Task: estimate the DFT (PBEsol) result for Ga₄InP₅ (I4̄m2).
Answer: lowest ω_opt(Γ) (< 0 if imaginary) 62.39 cm⁻¹

Q: What does TM give for a neutral Mg vacancy in Sr3MgAl8 (R3m) (48-atom cell, from the pure elements) (remark: doubtful: it includes the strain energy of another functional's geometry)?
A: The formation energy E_f is 1.0 eV.

Task: estimate the vdW-DF-cx result for a freestanding sheet of rhombohedral CrCl₃ (number of layers: 1).
Answer: orientationally averaged effective hole mass (harmonic average) 2.946 m0 and maximum local spin moment 2.955 μ_B

Task: estimate the HSE06 hybrid DFT result for a (100)-oriented MnCaOS surface (Cmc2₁) (slab thickness = 5.6 Å) (remark: not the ground state).
Answer: maximum local spin moment 4.138 μ_B